DFT results

A B–S defect pair (B_Ge–S_Ge) in Ge (at the measured lattice, charge 0, spin 1/2, about Cs symmetry, nucleus: Ge with 4 Ge at 2.44 to 2.45 Å, 3.94 Å from the atom with the most spin, mean of 2 alike) was studied in HSE06 hybrid DFT (remark: the isotropic part lacks core polarization), where its a_iso(⁷³Ge) equals -16.4 MHz and its anisotropic ⁷³Ge hyperfine coupling constant b (A∥ = a + 2b) equals -1.29 MHz. Al on Ge's site in α-quartz GeO2 [P3121] (charge +1, spin 1, about C2 symmetry, nucleus: Ge with 4 O at 1.71 to 1.86 Å, 1.86 Å from the atom with the most spin, mean of 2 alike) was studied in DD-PBE0 on HSE06 geometries (remark: the isotropic part lacks core polarization), where its a_iso(⁷³Ge) equals 5.63 MHz and its anisotropic ⁷³Ge hyperfine coupling constant b (A∥ = a + 2b) equals 0.20 MHz. Ag on Si's site in zinc-blende SiGe [F-43m] (an ordered alloy, charge 0, spin 1/2, about Cs symmetry, nucleus: Ge with 3 Si at 2.36 to 2.38 Å and 1 Ag at 2.47 Å, 4.09 Å from the atom with the most spin) was studied in PBEsol on HSE06 geometries (remark: not the lowest state that a search found; not HSE06's ground state; may be spin-contaminated; sensitive to the k-mesh; rough, as it's sensitive to the k-mesh; the isotropic part lacks core polarization), where its a_iso(⁷³Ge) equals -9.56 MHz and its anisotropic ⁷³Ge hyperfine coupling constant b (A∥ = a + 2b) equals -2.57 MHz.